Calculations on a surface Ti atom (bonded to 5 O, and to N of the adsorbate; 1.5 Å below the adsorbate-free surface's top heavy atom) beside the adsorbed product of the step O-H* + O-Ti(NMe2)3* → (O)2Ti(NMe2)2* + HNMe2 (earlier: Ti(NMe2)4 binds at O-H and loses NMe2 as HNMe2) on hydroxylated anatase TiO2(001), with 4.7 terminal OH per nm² (coverage 0.78 per nm²) with r2SCAN on r2SCAN+rVV10 geometries (remark: the real surface's full reconstruction is left out; the product may have lower forms) yield a Bader atomic charge q(Ti) in the electronic ground state of 2.29 e.

Calculations on a surface Ti atom (bonded to 5 N, and to S of the adsorbate; 0.1 Å below the adsorbate-free surface's top heavy atom) beside intact adsorbed EtSH on clean TiN(100) (coverage 0.86 per nm²) with r2SCAN on r2SCAN+rVV10 geometries yield a Bader atomic charge q(Ti) in the electronic ground state of 1.82 e and a final-state Bader charge of Ti, including the core-hole charge of 1.44 e.

With r2SCAN, we obtain for a Ti atom (bonded to 1 O at 1.93 Å and 5 N at 2.06 to 2.26 Å; in the electrode's outer plane) in a stack of TiN(001)/monoclinic HfO2(010)/TiN(001) capacitor with excess oxygen (7.5 atoms/nm²) (remark: one small model of the interface) a net atomic charge of Ti from Bader analysis of the ground state of 2.05 e.

Calculations on a surface Ti atom (bonded to 7 Si, and to Cl of the adsorbate; 0.1 Å above the adsorbate-free surface's top heavy atom) beside reacted AlCl3 (inserted into a surface bond) on bare C54-TiSi2(001) (coverage 0.64 per nm²) with r2SCAN on r2SCAN+rVV10 geometries (remark: the thin slab distorts; the surface is metastable, as it has a lower form; other products may be lower) yield a Bader atomic charge q(Ti) in the electronic ground state of 1.31 e and a final-state Bader charge of Ti, including the core-hole charge of 0.91 e.